r2SCAN ΔSCF on r2SCAN+rVV10 geometries gives a surface Ru atom (bonded to 6 Al and 4 Ru, and to C of the adsorbate; 0.1 Å above the adsorbate-free surface's top heavy atom; Ru-Al 2.53 to 2.67 Å, Ru-Ru 2.93 to 3.08 Å, Ru-adsorbate C 1.87 Å) beside reacted W(CO)6 (split into C4O4W (on Al and Ru) and 2 × CO (on Ru)) on clean RuAl(110) surface (areal coverage of 1.00 per square nanometer) (remark: its lab check passed, but had no case like this; other products may be lower) a XPS chemical shift of Ru 3d5/2 from the substrate component of 0.59 eV, an initial-state Ru 3d5/2 chemical shift referenced to the substrate signal of 0.42 eV and a ΔBE_final(Ru 3d5/2) vs. substrate peak of 0.17 eV.